Calculated properties

Crystal, Symmetry, System, Theory, Remark, Result
β-gallium oxide, "C2/m, #12", "substitutional Ca on the Ga site paired with a Ga vacancy defect, charge -1, spin 1/2, on the Ga site with 4 O at a mean 1.84 Å and the Ga site with 6 O at a mean 2.00 Å, about C1 symmetry, nucleus: Ga with 5 O at 1.87 to 2.05 Å, 3.85 Å from the atom with the most spin", PBEsol on HSE06 geometries, the isotropic part lacks core polarization, ⁶⁹Ga isotropic hyperfine coupling -5.05 MHz; axial hyperfine coupling constant b of ⁶⁹Ga (with A∥ = a + 2b) 0.71 MHz
gas-phase ligand exchange ScCp3 + AlCl3 → ScCp2Cl + AlCpCl2, -, -, ωB97X-D3(BJ), -, "ΔS_r(T = 298 K, P = 1 bar) 52.1 J/(mol K); zero-point energy correction to the reaction enthalpy -0.6 kJ mol⁻¹"
SiH(CH₃)₃ on Mo(110) in the presence of preadsorbed Cp (2.3 × 10¹⁴ cm⁻²), -, 1.75 nm² surface supercell, optB88-vdW//rev-vdW-DF2, the same calculation in rev-vdW-DF2 missed its lab check on clean surfaces; an adsorbed state may be short-lived, ΔE_ads (negative for stable adsorption) -0.81 eV
"thermal atomic layer deposition of ZrAl₃ on the Al-terminated (110) surface of D0₂₃ ZrAl₃ using sequential ZrBr₄, Al(CH₃)₂Cl and H₂ pulses", -, "doses: 10 Pa for 2 s then 100 Pa for 10 s then 100 Pa for 10 s, with 5 s purges", a mean-field microkinetic model on RPBE//rev-vdW-DF2 (worse than guessing on published processes), "this model missed its lab check; saturation is unsure, as dense layers rebuild the surface; the cycles deposit an excess of the co-reactant's metal, with solid C favoured; the co-reactant alone keeps depositing its own metal", net per-cycle Al growth at 400 °C 130 atoms/nm²; net per-cycle Zr growth at 400 °C 0.00 atoms/nm²
bare C54-phase TiSi₂(001), -, "surface Ti atom (bonded to H and 8 Si, and to B of the adsorbate; level with the adsorbate-free surface's top heavy atom) beside intact adsorbed BH3, 0.64 nm⁻² coverage", r2SCAN ΔSCF on r2SCAN+rVV10 geometries, "its lab check passed, but had no case like this; the thin slab distorts; the surface is metastable, as it has a lower form; its calibration, in a metal, may not carry over; a bond of the surface opens", "Ti 2p3/2 binding energy (referenced to the Fermi level, calibrated to one measured line) 453.97 eV"
HfO2, Pca21, "Ta on Hf's site, charge -2, spin 1/2, about C1 symmetry, nucleus: Hf with 7 O at 2.04 to 2.24 Å, 3.38 Å from the atom with the most spin", r2SCAN on HSE06 geometries, hardly checked against measurements for such a metal; this charge is never the stable one; the electron may be partly the host's own; the isotropic part lacks core polarization, A_iso(¹⁷⁷Hf) 25.8 MHz; ¹⁷⁷Hf anisotropic hyperfine parameter b (A∥ = a + 2b) -0.67 MHz
MoCl₄ on Si-terminated tetragonal MoSi₂(112) with 5.6 preadsorbed I atoms per nm², -, 1.24 nm² surface supercell, r2SCAN+rVV10//rev-vdW-DF2, "the same calculation in rev-vdW-DF2 missed its lab check on clean surfaces; the surface itself rearranges; the layer rearranges into a higher form than its reference, and a lower one may exist; the search may have missed a lower arrangement of the layer", ΔE_ads (negative for stable adsorption) -0.63 eV
"a-Si₂N₂O with coverages of 1.7 nm⁻² for NH₂, 3.4 nm⁻² for OH and 3.4 nm⁻² for NH", -, "etch step (*NH)2(*O)Si(OH) + H2O(g) + H2O(g) → (*NH)(*O)Si(OH)2 + *NH2 + H2O(g) (H2O breaking the Si-N back bond, with a second H2O as the proton's relay), Si site with initial bond lengths Si-O 1.62, 1.66 Å and Si-N 1.70, 1.73 Å, breaking the 1.73 Å bond, 1.18 nm² cell", r2SCAN+rVV10, "one patch of a glass that a learned potential made; one site of one small amorphous model; the surface is metastable, as it has a lower form", pre-reaction highest occupied energy level of the slab with respect to vacuum -5.58 eV; vacuum-referenced lowest unoccupied eigenvalue of the slab prior to the step -1.15 eV
a-InGaZnO₄ terminated by OH at an areal density of 6.9 nm⁻², -, "band of the antisymmetric C-H stretch of CH3 bonded to C (4 modes per cell) at the reacting site before the step O-H* + O-SiH2(NEt2)* → (O)2SiH2* + HNEt2 (earlier: SiH2(NEt2)2 binds at O-H and loses NEt2 as HNEt2), 1.2 nm² supercell", rev-vdW-DF2, "one small patch, and a learned potential made the glass", mean bond length ⟨r⟩ of the stretching bonds 1.102 angstrom
an O vacancy near the interface of amorphous Y2O3 on amorphous SiO2, -, "1.7 Å into the amorphous Y2O3 from interface 1, at a site bonded to 4 Y", r²SCAN, one site in one model; not converged with the cell's size; a lower structure may be missing; the same calculation in HSE06 missed its lab check, defect effective U parameter centered on charge state +1 -0.28 eV
amorphous In₂O₃, -, "O atom (bonded to 3 In at 2.05 to 2.15 Å) (the lower in coupling of 2 such), sample 7, generated by quenching, no defect introduced", r2SCAN with semicore states, such values missed their lab check; a learned potential made the glass, ¹⁷O NMR quadrupolar coupling parameter C_Q 4.95 MHz
the gas-phase ligand exchange Cu(P(CH3)3)Cp + AlH3 → CuH(P(CH3)3) + AlH2Cp, -, -, ωB97X-D3(BJ), -, "ΔS_r(T = 298 K, P = 1 bar) 20.0 J/(mol K)"
tantalum, "Im3̄m, #229", "Cu on Ta's site at the coherent twin boundary on (112), translated along the interface relative to the ideal geometry", PBEsol on r2SCAN geometries, not checked against measurements; the reference site may not be converged, "segregation energy at the site closest to the fault plane (negative = bound) -0.077 eV; ΔE_seg (most favorable site near the fault, negative = segregation favored) -0.067 eV"
a-ZnSnO₃, -, "reaction Sn-O + HF → Sn-F + H-O of one molecule with one Sn-O bond, one representative site: d(Sn–O) = 2.08 Å, attacked Sn neighbors 6 O, leaving O neighbors 2 Zn + 2 Sn, ∠Sn–O–X = 100°, 102°, 129° from this bond", PBE0-D3(BJ) on r2SCAN+rVV10 geometries, a learned potential made the glass; the molecule falls apart with no barrier; the attacked bond doesn't fully break, theoretical product-state energy gap of the cell at the Gamma point 3.05 eV
a-ZrSiO₄, -, "one Ne atom, guest stationary in the most stable position of one cell, its centre 2.48 Å from the nearest atom of the empty glass, nearest guest–host pair Ne–O at 2.60 Å", r2SCAN+rVV10, a learned potential made the glass, net Bader charge of the neon atom -0.02 e; maximum atomic displacement of the glass 0.12 angstrom; ΔE_strain of the amorphous host 0.02 eV
amorphous Ga-Zn-O with Ga:Zn = 1:1, -, "Ga atom (bonded to 4 O; 3.54 Å from the defect) at interstitial H (charge +1; as a hydroxyl; nearest metals Ga at 2.4 Å, Zn at 2.6 Å, Ga at 2.7 Å, Zn at 2.9 Å and Ga at 3.1 Å)", LAK on r2SCAN geometries, such values missed their lab check; a learned potential made the glass, nuclear quadrupole coupling constant C_Q of ⁷¹Ga 23.7 MHz
gas-phase proton-transfer reaction GeCl₃F + HF → GeCl₂F₂ + HCl, -, -, transition-state theory with Eckart tunneling on ωB97M-V//ωB97X-D3(BJ), this method missed its lab check on rates, "log10 P_rxn (per collision, T = 100 °C, high-pressure limit) -17.9; log10 P_rxn (per collision, T = 200 °C, high-pressure limit) -15.0; log10 P_rxn (per collision, T = 300 °C, high-pressure limit) -13.1; log10 P_rxn (per collision, T = 400 °C, high-pressure limit) -11.8"
the reaction Ir(CH2CCH2)* → Ir* + CH2CCH2* on Si-terminated IrSi(011) (axes b < a < c) precovered with 16.5 Si per nm², -, 1.57 nm² cell, RPBE//rev-vdW-DF2, this method puts whole depositions too far uphill; the surface itself rearranges, ΔE_r (each adsorbed species calculated separately) -1.24 eV
amorphous In-Ga-Zn-O (In:Ga:Zn = 5:1:3), -, "O atom (bonded to 1 In, 1 Ga and 1 Zn at 1.83 to 2.08 Å), sample 6, generated by quenching, no defect introduced", r2SCAN with semicore states, such values missed their lab check; a learned potential made the glass, ¹⁷O NMR quadrupolar coupling parameter C_Q 3.77 MHz
first transition state in the aqueous cleavage of the Si-Si bond of Si(OH)3-SiH2CH3 (a cluster model of carbon-doped silicon) by HF, -, "3 further explicit waters, etchant at 1 mol/L, associative path; at this point: Si-F forms", B3LYP-D4/C-PCM, -, "distance between the central Si and the leaving Si 2.335 angstrom; imaginary-mode frequency ν_i (magnitude) 117 1/cm; Si-F distance (forming bond) 2.096 angstrom; ∠(forming bond, bond to LG) 80 deg"
GeO₂/Ge(001) interface, -, O atom (bonded to 2 Ge at 1.74 to 1.76 Å with an angle of 135°; 2.2 Å from the defect's centre; 0.2 Å into the amorphous GeO2 from the interface) at an O vacancy (charge 0; 0.9 Å into the Ge from the interface) in a stack, r2SCAN ΔSCF on HSE06 geometries, atoms' shifts narrowly missed their lab check; one small model of the interface, O 1s CLS vs. the same atom with the defect absent -0.01 eV
product complex of the gas-phase protolysis Ti(N(CH3)2)2Cl2 + HCl → Ti(N(CH3)2)Cl3 + HN(CH3)2, -, spin singlet, r2SCAN-D4//ωB97X-D3(BJ), not checked against measurements, enthalpy at 298 K with respect to the infinitely separated reactants -121.4 kJ mol⁻¹
"SiO₂(101) (α-cristobalite, 4.9 single silanols/nm²)", -, "reaction Zn-O-H* + Zr(NMe2)4 → Zn-O-Zr(NMe2)3* + HNMe2 (next cycle's ligand exchange; following O-H* + ZnMe2 → O-ZnMe* + CH4 and then O-ZnMe* + H2O → O-Zn(OH)* + CH4; the grafted Zn is bonded to one O and one OH of the surface), 1.63 nm² surface cell", r2SCAN+rVV10, -, saddle-point distance R(H···N) of the bond formed in the reaction 1.43 angstrom; saddle-point distance R(Zr···O) of the bond formed in the reaction 2.14 angstrom; saddle-point distance R(O···H) of the bond broken in the reaction 1.14 angstrom; saddle-point distance R(Zr···N) of the bond broken in the reaction 2.24 angstrom; lower bound on the magnitude of the TS imaginary frequency 830 1/cm
galena (lead sulfide), "Fm3̄m, #225", substitutional Li on the Pb site, r2SCAN+rVV10, -, "shortest Li–S bond length, q = -1 2.56 angstrom; magnitude of the Li displacement from its lattice site for defect charge -1 0.51 angstrom"